Zr4Pd4SnGeSi2 (Pm) | r2SCAN | hole mass (harmonic mean over directions) 0.519 m_e
Ag2GeS2Te (Cmc21) | r2SCAN | hole mass (harmonic mean over directions) 0.231 m_e
Zn6TeS5 (P31m) | PBEsol | hole mass (harmonic mean over directions) 0.387 m_e | energy of mixing from ZnTe and ZnS in the P63mc structure 24.82 meV/atom
ordered InTe0.5S0.5 (Ima2) | HISS | hole mass (harmonic mean over directions) 0.322 m_e
InAl3P3Sb (R3m) | PBEsol | hole mass (harmonic mean over directions) 0.261 m_e | shear modulus (Hill average) 36.65 GPa | Young's modulus (Hill average) 93.72 GPa | elastic constant C11 125.8 GPa | elastic constant C12 45.34 GPa
Bi5SbTe4S5 (Cm) | r²SCAN+D3(BJ) (remark: doubtful) | hole mass (harmonic mean over directions) 1.211 m_e
sodium cobalt nickel oxide NaCoNi2O6 (C2/m) | TASK (remark: doubtful) | hole mass (harmonic mean over directions) 6.662 m_e
Cu4Cd2HfSnS8 (Amm2) | vdW-DF | hole mass (harmonic mean over directions) 0.509 m_e